Calculated properties

1. cubic spinel zinc gallium oxide: PBEsol full-QHA α<sub>V</sub>/3 at room temperature (PBEsol) 7.2 ×10⁻⁶ K⁻¹, PBEsol share of the thermal expansion from γ > 0 modes offset by γ < 0 modes at room temperature 0.00 %
2. Co1 Fe1 Si2 (P2<sub>1</sub>): PBEsol full-QHA α<sub>V</sub>/3 at room temperature (PBEsol) 7.8 ×10⁻⁶ K⁻¹, PBEsol share of the thermal expansion from γ > 0 modes offset by γ < 0 modes at room temperature 0.00 %
3. La1 Mg2 Ni9 (R-3m): PBEsol full-QHA α<sub>V</sub>/3 at room temperature (PBEsol) 12.1 ×10⁻⁶ K⁻¹, PBEsol share of the thermal expansion from γ > 0 modes offset by γ < 0 modes at room temperature 0.00 %
4. Ni2Mn3O8 (C2/m): PBEsol full-QHA α<sub>V</sub>/3 at room temperature (PBEsol) 7.5 ×10⁻⁶ K⁻¹, PBEsol share of the thermal expansion from γ > 0 modes offset by γ < 0 modes at room temperature 1 %
5. chalcopyrite CuAlS2 (I-42d): PBEsol full-QHA α<sub>V</sub>/3 at room temperature (PBEsol) 7.2 ×10⁻⁶ K⁻¹, PBEsol share of the thermal expansion from γ > 0 modes offset by γ < 0 modes at room temperature 7 %
6. Mn5 O8 (C2/m): PBEsol full-QHA α<sub>V</sub>/3 at room temperature (PBEsol) 6.0 ×10⁻⁶ K⁻¹, PBEsol share of the thermal expansion from γ > 0 modes offset by γ < 0 modes at room temperature 20 %